Relaxed structures from a DFT study of these cases:
- an O vacancy with 2 N in place of 2 O beside it near the interface of amorphous Al2O3 on monolayer MoS2
- an O vacancy near the interface of amorphous Al2O3 on monolayer MoS2

They can include metastable forms and reference structures, such as a clean host or a free molecule. Learned potentials proposed many of the starting structures, and made any amorphous part.

A periodic cell (Al60H8Mo16N2O91S32), relaxed in r2SCAN+rVV10:
209
Lattice="12.6898 0 0 0 10.9897 0 0 0 19.6064" pbc="T T T"
S 3.845 1.542 1.546
S 11.782 4.287 1.547
S 0.673 7.036 1.527
S 3.855 7.026 1.54
S 2.266 9.779 1.546
S 7.017 1.542 1.556
S 10.186 1.54 1.56
S 0.647 1.55 1.629
S 2.253 4.285 1.568
S 5.433 4.286 1.551
S 8.602 4.287 1.554
S 7.016 7.031 1.558
S 10.174 7.042 1.55
S 5.436 9.78 1.552
S 8.599 9.78 1.558
S 11.738 9.777 1.571
Mo 2.265 0.625 3.109
Mo 5.428 0.624 3.11
Mo 8.598 0.622 3.115
Mo 11.76 0.614 3.13
Mo 0.669 3.394 3.143
Mo 3.846 3.371 3.112
Mo 7.018 3.373 3.116
Mo 10.193 3.382 3.113
Mo 2.26 6.126 3.099
Mo 5.43 6.112 3.114
Mo 8.603 6.114 3.114
Mo 11.776 6.128 3.089
Mo 0.658 8.861 3.091
Mo 3.855 8.854 3.1
Mo 7.017 8.866 3.114
Mo 10.177 8.862 3.128
S 2.253 9.757 4.625
S 0.67 1.54 4.682
S 3.843 1.535 4.663
S 7.011 1.541 4.675
S 10.187 1.55 4.666
S 2.27 4.313 4.673
S 5.429 4.282 4.675
S 8.606 4.286 4.678
S 11.771 4.326 4.657
S 0.669 7.04 4.653
S 3.843 7.03 4.667
S 7.017 7.032 4.673
S 10.193 7.026 4.672
S 5.426 9.78 4.668
S 8.594 9.782 4.683
S 11.776 9.768 4.678
H 1.998 10.702 6.566
H 8.71 1.433 6.945
H 8.24 7.406 6.966
O 11.342 3.343 7.233
H 3.228 2.329 7.332
O 2.265 2.677 7.343
O 2.246 10.986 7.458
O 9.25 1.389 7.738
O 12.277 0.587 7.792
O 4.735 2.109 7.768
N 1.019 5.413 7.835
O 0.842 8.872 7.838
O 10.661 8.952 7.763
O 8.392 7.166 7.892
Al 10.987 1.847 7.964
O 6.741 4.606 8.023
O 4.026 4.904 7.985
Al 1.253 1.383 8.182
Al 2.373 4.261 8.219
Al 12.082 9.811 8.244
Al 12.356 4.279 8.267
Al 1.126 7.148 8.335
Al 5.348 3.65 8.395
O 2.891 7.681 8.358
O 4.533 9.975 8.418
Al 2.589 9.486 8.477
O 5.668 7.237 8.554
Al 5.168 0.684 8.692
Al 7.117 6.121 8.698
Al 9.832 7.856 8.742
Al 4.085 6.478 8.758
O 6.819 1.123 9.143
O 0.403 2.789 9.135
Al 8.568 1.426 9.441
Al 5.513 8.802 9.371
O 2.194 1.193 9.672
O 10.576 1.923 9.729
O 11.598 4.668 9.809
O 0.283 7.329 9.902
O 2.67 3.911 9.964
O 12.025 9.97 10.031
O 5.264 3.454 10.192
O 2.109 9.739 10.222
O 9.269 10.938 10.188
N 10.101 7.062 10.263
O 6.845 9.418 10.261
O 7.457 6.243 10.393
O 4.774 0.638 10.476
Al 1.648 2.641 10.548
O 3.768 6.213 10.495
Al 11.68 6.262 10.559
O 7.987 2.575 10.677
Al 11.666 3.055 10.714
Al 11.007 0.249 10.804
Al 3.038 0.26 10.929
Al 6.191 1.963 10.89
O 4.578 8.657 10.858
Al 0.544 8.86 10.905
Al 3.987 4.499 11.082
Al 8.132 10.119 11.216
O 12.351 1.308 11.369
Al 3.398 7.596 11.607
O 0.497 3.413 11.736
Al 8.903 7.174 11.664
Al 5.511 10.048 11.743
Al 6.684 5.719 11.839
O 6.944 0.269 11.992
O 10.463 3.61 11.992
O 9.074 8.911 12.041
O 2.485 1.77 12.056
Al 8.753 3.178 12.115
O 1.71 7.898 12.055
O 12.31 5.803 12.23
O 5.206 4.998 12.35
O 12.062 8.562 12.356
O 3.796 10.453 12.385
O 10.548 10.882 12.542
O 5.801 2.35 12.644
O 2.807 4.423 12.569
O 7.637 4.41 12.64
Al 0.626 1.684 12.839
O 7.464 6.914 12.827
O 9.816 6.366 13.038
Al 0.916 4.508 13.071
Al 0.365 7.228 13.105
O 8.729 1.813 13.203
Al 10.782 4.903 13.229
O 6.094 9.158 13.175
Al 10.557 9.198 13.157
O 3.963 7.192 13.286
Al 7 1.299 13.65
Al 3.13 2.767 13.583
O 1.292 0.118 13.658
Al 6.044 3.88 13.724
Al 10.228 1.109 13.751
Al 3.033 10.864 13.85
Al 3.356 5.633 13.953
Al 8.212 5.729 14.024
O 11.915 1.641 14.092
O 1.397 2.925 14.085
O 1.496 5.947 14.051
Al 4.868 8.44 14.155
O 12.14 4.406 14.3
O 9.486 4.362 14.393
O 4.254 3.932 14.473
O 3.635 1.337 14.627
O 9.4 8.752 14.57
O 12.066 7.232 14.67
O 6.584 5.275 14.796
Al 7.458 9.191 14.786
O 6.925 10.95 14.827
O 6.8 2.652 14.853
O 3.58 9.533 14.89
O 11.656 9.805 14.853
Al 0.183 0.041 15.027
O 9.749 0.495 15.286
Al 12.516 2.89 15.417
O 5.989 8.289 15.483
Al 0.005 5.705 15.662
O 8.517 6.518 15.679
Al 10.13 7.19 15.655
O 3.579 5.93 15.762
Al 12.507 8.448 15.974
Al 9.828 4.353 16.115
O 1.104 9.707 16.144
Al 9.943 9.842 16.103
O 0.478 1.337 16.22
Al 4.354 4.395 16.238
O 10.964 5.702 16.318
Al 4.032 1.49 16.378
O 10.804 2.86 16.381
O 0.648 4.182 16.462
Al 2.838 9.571 16.484
O 8.168 9.671 16.503
Al 6.969 2.814 16.624
Al 7.084 5.552 16.554
O 0.935 7.064 16.605
Al 7.011 0.078 16.675
Al 9.812 1.447 16.764
O 3.297 3.056 16.795
O 10.875 8.393 16.755
O 5.674 1.364 16.891
O 8.275 4.163 16.912
O 5.836 4.151 17.036
Al 2.606 6.667 17.084
O 2.979 0.24 17.179
O 8.105 1.485 17.185
Al 5.548 8.126 17.18
O 3.602 8.191 17.301
O 10.511 0.02 17.556
Al 1.325 0.817 17.648
Al 1.929 3.867 17.608
O 6.325 6.707 17.646
O 5.869 9.842 17.692
H 11.294 10.875 18.117
O 2.61 5.334 18.174
H 5.289 10.291 18.316
O 1.465 2.397 18.527
O 0.366 10.841 18.704
H 0.564 9.941 18.965
H 1.043 2.372 19.404

A periodic cell (Al60H8Mo16N2O91S32), relaxed in r2SCAN+rVV10:
209
Lattice="12.6898 0 0 0 10.9897 0 0 0 19.6064" pbc="T T T"
S 3.8 1.563 1.54
S 6.974 1.563 1.549
S 5.387 4.303 1.542
S 8.56 4.307 1.547
S 11.739 4.306 1.543
S 3.807 7.046 1.529
S 0.629 7.053 1.52
S 6.974 7.05 1.546
S 10.135 7.061 1.544
S 2.223 9.801 1.536
S 5.39 9.804 1.54
S 8.56 9.803 1.547
S 0.605 1.571 1.623
S 10.143 1.562 1.554
S 2.208 4.303 1.564
S 11.696 9.797 1.56
Mo 2.222 0.644 3.103
Mo 5.384 0.645 3.102
Mo 8.556 0.643 3.107
Mo 11.718 0.633 3.12
Mo 0.626 3.413 3.14
Mo 3.802 3.391 3.107
Mo 6.974 3.395 3.108
Mo 10.151 3.402 3.108
Mo 2.216 6.146 3.091
Mo 5.382 6.132 3.099
Mo 8.562 6.135 3.106
Mo 11.734 6.146 3.085
Mo 0.617 8.881 3.079
Mo 3.811 8.874 3.09
Mo 6.974 8.89 3.098
Mo 10.136 8.883 3.119
S 0.627 7.061 4.646
S 6.967 7.055 4.649
S 2.21 9.775 4.62
S 0.627 1.557 4.675
S 3.8 1.555 4.658
S 6.969 1.562 4.666
S 10.146 1.569 4.661
S 2.226 4.334 4.669
S 5.385 4.305 4.665
S 8.562 4.308 4.671
S 11.728 4.343 4.658
S 10.151 7.048 4.665
S 3.799 7.051 4.657
S 5.384 9.8 4.656
S 8.55 9.802 4.672
S 11.739 9.788 4.663
H 1.911 10.737 6.576
H 7.828 7.526 6.773
H 8.653 1.541 6.938
H 3.162 2.379 7.341
O 11.283 3.426 7.288
O 2.199 2.72 7.361
O 2.166 0.023 7.467
O 10.569 9.214 7.51
O 9.19 1.473 7.73
O 8.167 7.329 7.662
O 12.235 0.663 7.791
O 4.683 2.161 7.765
N 0.942 5.451 7.893
O 0.753 8.891 7.873
Al 10.933 1.907 7.967
O 6.678 4.674 8.002
O 3.952 4.947 7.994
Al 1.197 1.429 8.204
Al 2.298 4.301 8.245
Al 12.008 9.88 8.205
Al 9.704 8.021 8.33
Al 5.29 3.709 8.384
Al 12.262 4.357 8.365
Al 1.018 7.173 8.427
O 2.801 7.716 8.412
O 4.458 10.02 8.427
Al 2.495 9.516 8.494
Al 7.067 6.205 8.634
O 5.582 7.277 8.568
Al 5.103 0.731 8.687
Al 4.003 6.514 8.781
O 6.763 1.161 9.139
O 0.353 2.838 9.189
Al 8.513 1.459 9.429
Al 5.428 8.844 9.373
O 2.164 1.221 9.677
O 10.536 1.929 9.735
N 9.989 7.202 9.8
O 11.487 4.687 9.916
O 2.645 3.938 9.983
O 0.164 7.335 9.976
O 11.943 9.976 9.995
O 9.205 10.962 10.146
O 5.24 3.509 10.185
O 2.045 9.776 10.244
O 6.775 9.433 10.266
O 7.421 6.271 10.353
O 4.733 0.694 10.47
O 3.713 6.241 10.521
Al 1.637 2.663 10.564
Al 11.394 6.34 10.635
O 7.942 2.597 10.684
Al 11.651 3.032 10.733
Al 10.947 0.259 10.769
Al 3.016 0.276 10.938
Al 6.129 1.998 10.867
O 4.526 8.677 10.879
Al 0.468 8.873 10.899
Al 3.966 4.537 11.093
Al 8.107 10.111 11.178
Al 8.877 7.159 11.292
O 12.311 1.263 11.37
Al 3.351 7.616 11.634
O 0.482 3.358 11.778
Al 6.736 5.69 11.836
Al 5.511 10.017 11.771
O 9.056 8.845 11.907
O 6.933 0.236 12.024
O 2.473 1.767 12.07
Al 8.735 3.171 12.115
O 10.478 3.455 12.089
O 10.134 6.193 12.093
O 1.681 7.968 12.097
O 12.48 5.762 12.236
O 5.22 5.034 12.341
O 11.99 8.53 12.338
O 3.815 10.476 12.403
O 10.447 10.859 12.505
O 5.747 2.343 12.632
O 2.801 4.434 12.586
O 7.598 4.364 12.705
Al 0.601 1.673 12.823
O 7.664 6.846 12.787
Al 0.923 4.522 13.067
Al 10.864 4.943 13.074
Al 0.361 7.227 13.101
Al 10.461 9.152 13.062
O 8.684 1.848 13.246
O 6.101 9.074 13.185
O 3.927 7.192 13.311
Al 6.957 1.295 13.642
Al 3.103 2.764 13.592
O 1.274 0.109 13.659
Al 10.208 1.115 13.702
Al 5.982 3.872 13.707
Al 3.014 10.871 13.854
Al 3.32 5.642 13.999
O 11.901 1.606 14.076
O 1.376 2.923 14.099
Al 8.035 5.76 14.125
O 1.493 5.935 14.126
Al 4.829 8.437 14.181
O 12.104 4.406 14.297
O 9.552 4.807 14.313
O 4.222 3.938 14.486
O 9.38 8.681 14.51
O 3.609 1.342 14.643
O 12.026 7.215 14.652
O 6.743 2.661 14.843
O 6.468 5.298 14.834
Al 7.416 9.18 14.778
O 6.858 10.94 14.819
O 3.556 9.542 14.903
O 11.615 9.815 14.882
Al 0.15 0.051 15.02
O 9.699 0.494 15.228
Al 12.513 2.897 15.372
O 5.948 8.288 15.511
Al 12.669 5.709 15.649
O 8.393 6.597 15.746
O 3.579 5.938 15.804
Al 10.042 7.197 15.781
Al 9.83 4.404 16.044
Al 12.467 8.448 15.956
Al 9.957 9.864 16.039
O 1.069 9.711 16.147
O 0.442 1.349 16.216
O 10.732 2.88 16.242
Al 4.339 4.394 16.256
Al 3.997 1.491 16.392
O 10.934 5.737 16.391
O 0.603 4.181 16.463
Al 2.797 9.579 16.491
O 8.172 9.675 16.451
Al 6.933 2.803 16.606
Al 7.015 5.556 16.615
O 0.896 7.077 16.605
Al 6.987 0.069 16.659
Al 9.772 1.462 16.692
O 3.275 3.065 16.811
O 8.257 4.172 16.797
O 10.841 8.419 16.773
O 5.646 1.361 16.891
O 5.82 4.14 17.073
Al 2.563 6.674 17.099
O 2.94 0.246 17.187
O 8.078 1.49 17.154
Al 5.493 8.129 17.204
O 3.56 8.203 17.317
O 10.502 0.065 17.493
Al 1.281 0.822 17.645
Al 1.887 3.872 17.608
O 6.247 6.704 17.697
O 5.87 9.84 17.701
H 11.266 10.925 18.082
O 2.547 5.342 18.191
H 5.324 10.296 18.351
O 1.425 2.4 18.524
O 0.323 10.855 18.71
H 0.467 9.927 18.895
H 1.015 2.373 19.408

A periodic cell (Al60H8Mo16N2O91S32), relaxed in r2SCAN+rVV10:
209
Lattice="12.6898 0 0 0 10.9897 0 0 0 19.6064" pbc="T T T"
S 3.778 1.585 1.529
S 6.95 1.585 1.537
S 10.119 1.584 1.541
S 5.363 4.326 1.532
S 8.536 4.329 1.535
S 11.716 4.327 1.532
S 0.606 7.073 1.509
S 3.784 7.066 1.52
S 6.949 7.072 1.536
S 10.111 7.082 1.531
S 2.202 9.821 1.527
S 5.367 9.825 1.53
S 8.535 9.825 1.535
S 11.673 9.819 1.546
S 0.581 1.594 1.611
S 2.183 4.324 1.554
Mo 2.199 0.666 3.091
Mo 5.361 0.667 3.091
Mo 8.532 0.664 3.095
Mo 11.694 0.655 3.108
Mo 0.601 3.434 3.13
Mo 3.778 3.412 3.096
Mo 6.95 3.416 3.096
Mo 10.127 3.424 3.095
Mo 2.192 6.166 3.083
Mo 5.359 6.153 3.09
Mo 8.537 6.157 3.094
Mo 11.71 6.167 3.073
Mo 0.593 8.902 3.067
Mo 3.788 8.895 3.081
Mo 6.951 8.911 3.088
Mo 10.113 8.905 3.106
S 3.777 1.576 4.646
S 10.122 1.591 4.647
S 11.702 4.365 4.648
S 0.602 7.082 4.636
S 3.775 7.072 4.648
S 6.945 7.077 4.64
S 2.185 9.798 4.606
S 5.361 9.822 4.646
S 0.603 1.578 4.665
S 6.946 1.583 4.655
S 5.362 4.325 4.655
S 8.538 4.33 4.659
S 2.201 4.353 4.66
S 10.127 7.07 4.652
S 8.528 9.824 4.66
S 11.715 9.81 4.651
H 1.956 10.709 6.572
H 7.864 7.511 6.772
H 8.703 1.519 6.933
H 3.206 2.354 7.335
O 11.334 3.396 7.28
O 2.243 2.695 7.354
O 10.615 9.186 7.506
O 2.213 10.986 7.464
O 9.238 1.447 7.727
O 8.209 7.304 7.655
O 12.281 0.635 7.787
O 4.728 2.134 7.759
N 0.988 5.425 7.889
O 0.798 8.865 7.869
Al 10.981 1.881 7.964
O 6.723 4.647 7.995
O 3.997 4.921 7.989
Al 1.243 1.402 8.199
Al 2.342 4.275 8.241
Al 12.053 9.853 8.202
Al 9.748 7.993 8.324
Al 5.335 3.683 8.379
Al 12.308 4.33 8.359
Al 1.063 7.147 8.423
O 2.846 7.69 8.41
O 4.503 9.993 8.423
Al 2.541 9.49 8.491
Al 7.111 6.178 8.628
O 5.627 7.25 8.563
Al 5.148 0.704 8.682
Al 4.047 6.488 8.777
O 6.809 1.135 9.134
O 0.399 2.811 9.185
Al 8.559 1.432 9.424
Al 5.473 8.817 9.369
O 2.211 1.195 9.672
O 10.582 1.903 9.731
N 10.033 7.171 9.792
O 11.533 4.66 9.91
O 2.69 3.911 9.978
O 0.208 7.309 9.972
O 11.988 9.949 9.991
O 9.251 10.936 10.142
O 5.286 3.482 10.18
O 2.09 9.75 10.241
O 7.465 6.244 10.347
O 6.821 9.406 10.261
O 4.779 0.668 10.465
O 3.759 6.214 10.517
Al 1.683 2.636 10.559
Al 11.439 6.312 10.63
O 7.988 2.57 10.679
Al 11.697 3.006 10.728
Al 10.993 0.232 10.766
Al 3.063 0.249 10.934
Al 6.175 1.972 10.862
O 4.572 8.65 10.875
Al 0.513 8.846 10.895
Al 4.011 4.51 11.089
Al 8.153 10.084 11.172
Al 8.922 7.13 11.285
O 12.357 1.236 11.367
Al 3.397 7.589 11.63
O 0.528 3.331 11.774
Al 6.781 5.662 11.831
Al 5.558 9.989 11.767
O 9.103 8.817 11.9
O 6.979 0.208 12.019
O 2.519 1.74 12.065
Al 8.781 3.144 12.11
O 10.524 3.428 12.084
O 10.18 6.166 12.088
O 1.727 7.941 12.093
O 12.526 5.735 12.231
O 5.266 5.006 12.337
O 12.036 8.502 12.334
O 3.862 10.45 12.398
O 10.493 10.831 12.501
O 5.793 2.316 12.627
O 2.847 4.406 12.581
O 7.643 4.336 12.7
Al 0.647 1.646 12.819
O 7.71 6.818 12.781
Al 0.968 4.495 13.063
Al 10.91 4.916 13.069
Al 0.407 7.199 13.097
Al 10.505 9.123 13.056
O 8.73 1.82 13.242
O 6.148 9.046 13.181
O 3.973 7.165 13.306
Al 7.003 1.267 13.637
Al 3.149 2.737 13.588
O 1.321 0.082 13.654
Al 10.254 1.087 13.698
Al 6.028 3.844 13.703
Al 3.061 10.843 13.849
Al 3.366 5.615 13.994
O 11.947 1.578 14.072
O 1.422 2.896 14.095
Al 8.081 5.733 14.12
O 1.54 5.907 14.121
Al 4.876 8.409 14.176
O 12.15 4.379 14.293
O 9.598 4.78 14.308
O 4.268 3.91 14.481
O 9.426 8.654 14.505
O 3.655 1.314 14.638
O 12.072 7.187 14.648
O 6.789 2.633 14.839
O 6.515 5.27 14.829
Al 7.463 9.153 14.774
O 6.904 10.913 14.815
O 3.603 9.515 14.898
O 11.661 9.788 14.88
Al 0.197 0.023 15.016
O 9.745 0.466 15.224
Al 12.559 2.869 15.368
O 5.995 8.261 15.506
Al 0.025 5.682 15.645
O 8.439 6.57 15.741
O 3.626 5.911 15.799
Al 10.088 7.169 15.776
Al 9.876 4.376 16.039
Al 12.513 8.421 15.953
Al 10.004 9.836 16.035
O 1.116 9.683 16.14
O 0.489 1.322 16.211
O 10.778 2.852 16.238
Al 4.385 4.367 16.251
Al 4.044 1.463 16.387
O 10.98 5.708 16.386
O 8.218 9.647 16.446
O 0.649 4.153 16.459
Al 2.844 9.552 16.487
Al 6.979 2.775 16.602
Al 7.061 5.528 16.61
O 0.943 7.049 16.601
Al 7.034 0.041 16.655
Al 9.818 1.434 16.688
O 3.321 3.037 16.806
O 8.303 4.144 16.791
O 10.886 8.39 16.769
O 5.693 1.333 16.886
O 8.124 1.462 17.15
O 5.867 4.112 17.068
Al 2.61 6.646 17.094
O 2.986 0.218 17.183
Al 5.54 8.101 17.2
O 3.607 8.176 17.312
O 10.547 0.036 17.489
Al 1.328 0.796 17.64
Al 1.934 3.845 17.603
O 6.294 6.676 17.692
O 5.917 9.812 17.698
H 11.315 10.896 18.073
O 2.597 5.314 18.184
H 5.372 10.266 18.35
O 1.476 2.373 18.521
O 0.36 10.832 18.699
H 0.521 9.913 18.913
H 1.038 2.352 19.393

A periodic cell (Al60H8Mo16N2O91S32, charge +1, net moment 1 μB), relaxed in r2SCAN+rVV10:
209
Lattice="12.6898 0 0 0 10.9897 0 0 0 19.6064" pbc="T T T"
S 3.638 1.666 1.527
S 6.807 1.666 1.53
S 9.977 1.665 1.54
S 2.038 4.421 1.542
S 5.224 4.414 1.524
S 8.39 4.416 1.528
S 11.568 4.419 1.526
S 0.461 7.169 1.523
S 3.64 7.155 1.528
S 6.804 7.161 1.535
S 9.964 7.171 1.536
S 5.224 9.903 1.538
S 8.389 9.903 1.541
S 0.431 1.676 1.605
S 2.059 9.902 1.553
S 11.531 9.906 1.56
Mo 8.386 0.748 3.092
Mo 11.55 0.743 3.118
Mo 2.055 0.759 3.094
Mo 5.221 0.751 3.088
Mo 0.455 3.521 3.119
Mo 3.637 3.499 3.084
Mo 6.807 3.498 3.09
Mo 9.98 3.511 3.089
Mo 5.221 6.239 3.09
Mo 8.386 6.242 3.091
Mo 2.048 6.254 3.09
Mo 11.563 6.253 3.076
Mo 0.445 8.989 3.092
Mo 3.647 8.98 3.093
Mo 6.807 8.989 3.1
Mo 9.965 8.992 3.114
S 3.642 1.669 4.639
S 9.97 1.682 4.642
S 5.221 4.407 4.648
S 11.555 4.45 4.64
S 0.455 7.161 4.646
S 2.046 9.895 4.619
S 0.463 1.674 4.666
S 6.802 1.669 4.651
S 2.06 4.43 4.651
S 8.391 4.412 4.652
S 3.637 7.153 4.654
S 6.8 7.154 4.655
S 9.974 7.15 4.654
S 5.22 9.91 4.653
S 8.381 9.912 4.666
S 11.559 9.898 4.671
H 2.236 10.726 6.588
H 8.786 1.348 6.93
H 8.894 6.688 6.998
O 11.406 3.323 7.216
H 3.264 2.285 7.357
O 2.301 2.632 7.384
O 2.389 10.952 7.523
O 9.319 1.357 7.728
O 12.33 0.557 7.82
O 4.783 2.062 7.765
N 1.06 5.395 7.858
O 8.549 6.909 7.872
O 0.865 8.857 7.877
Al 11.045 1.833 7.959
O 6.817 4.459 7.986
O 4.077 4.87 7.999
O 10.531 9.089 7.971
Al 1.279 1.342 8.205
Al 2.412 4.239 8.223
Al 12.379 4.279 8.268
Al 1.174 7.13 8.327
O 2.962 7.639 8.295
Al 12.081 9.778 8.298
Al 5.383 3.597 8.394
O 4.808 9.88 8.415
Al 2.698 9.419 8.463
O 5.807 7.114 8.555
Al 5.254 0.633 8.656
Al 7.227 5.955 8.664
Al 4.18 6.464 8.731
Al 9.365 8.21 8.858
O 6.91 1.015 9.125
O 0.423 2.809 9.162
Al 5.922 8.737 9.267
Al 8.656 1.4 9.429
O 7.718 8.922 9.566
O 2.09 1.107 9.746
O 10.614 1.957 9.714
O 11.563 4.709 9.796
O 0.353 7.314 9.921
O 2.726 3.87 9.963
O 12.182 9.972 10.093
O 5.348 3.47 10.212
N 10.116 7.144 10.241
O 2.371 9.599 10.238
O 9.422 10.932 10.181
O 4.753 0.742 10.405
O 7.622 6.051 10.382
O 3.861 6.262 10.487
Al 1.668 2.628 10.568
Al 11.758 6.274 10.57
O 8.02 2.503 10.677
Al 11.691 3.063 10.712
Al 11.105 0.224 10.84
Al 3.109 0.266 10.914
Al 6.233 1.888 10.856
O 5.071 8.648 10.853
Al 0.65 8.822 10.93
Al 8.271 9.945 10.994
Al 4.018 4.497 11.067
O 12.364 1.333 11.406
Al 3.545 7.738 11.525
O 6.969 10.924 11.642
O 0.53 3.425 11.739
Al 8.876 7.08 11.689
Al 6.721 5.586 11.801
O 10.478 3.582 12.005
O 9.179 8.814 11.967
Al 5.532 9.979 11.98
O 2.526 1.738 12.08
Al 8.775 3.11 12.115
O 1.814 7.921 12.069
O 12.343 5.793 12.236
O 12.111 8.487 12.346
O 5.224 4.936 12.386
O 3.825 10.367 12.367
O 2.856 4.371 12.549
O 10.617 10.814 12.561
O 5.966 2.183 12.664
O 7.654 4.326 12.674
O 7.441 6.843 12.776
Al 0.664 1.664 12.863
O 9.817 6.3 13.008
Al 0.973 4.491 13.084
Al 0.466 7.193 13.118
O 8.76 1.721 13.191
Al 10.81 4.863 13.249
O 4.074 7.215 13.184
Al 10.62 9.137 13.175
O 6.154 9.123 13.361
Al 3.155 2.74 13.619
O 1.323 0.081 13.659
Al 10.279 1.043 13.761
Al 7.104 1.352 13.822
Al 6.054 3.855 13.789
Al 3.488 5.619 13.845
Al 3.059 10.796 13.852
Al 8.221 5.692 14.035
O 1.595 5.932 14.007
O 11.945 1.616 14.111
O 1.424 2.901 14.101
O 12.182 4.396 14.32
Al 4.911 8.312 14.281
O 9.511 4.338 14.422
O 4.271 3.901 14.513
O 3.699 1.268 14.598
O 9.42 8.727 14.568
O 12.143 7.2 14.68
O 6.607 5.274 14.8
O 6.85 2.683 14.933
Al 7.48 9.181 14.861
O 3.617 9.472 14.901
O 11.676 9.779 14.866
O 6.975 10.955 14.884
Al 0.23 10.986 15.046
O 9.767 0.489 15.306
Al 12.526 2.857 15.437
O 3.751 6.065 15.606
O 6.041 8.269 15.604
Al 0.004 5.674 15.694
O 8.516 6.508 15.683
Al 10.119 7.176 15.719
Al 12.548 8.408 15.991
Al 9.828 4.331 16.15
O 1.155 9.649 16.094
Al 9.998 9.834 16.113
O 0.513 1.305 16.235
O 10.968 5.689 16.339
Al 4.088 1.436 16.353
O 10.823 2.846 16.406
Al 4.254 4.46 16.37
O 0.647 4.155 16.499
Al 2.874 9.549 16.501
O 8.223 9.661 16.539
Al 7.067 5.538 16.576
O 0.991 6.998 16.628
Al 6.968 2.816 16.713
O 3.286 2.945 16.728
Al 7.061 0.064 16.756
Al 9.845 1.427 16.797
O 10.913 8.37 16.767
O 5.714 1.341 16.927
Al 2.71 6.677 16.934
O 5.808 4.15 17.037
O 8.273 4.165 16.952
O 3.018 0.207 17.176
O 8.141 1.484 17.237
Al 5.598 8.113 17.291
O 3.645 8.182 17.331
Al 1.972 3.778 17.556
O 10.562 10.986 17.556
Al 1.379 0.807 17.665
O 6.355 6.673 17.721
O 2.962 5.185 17.81
O 5.941 9.83 17.791
H 11.345 10.827 18.117
H 5.384 10.275 18.439
O 1.525 2.38 18.563
O 0.377 10.771 18.607
H 0.679 10.155 19.277
H 0.985 2.383 19.378
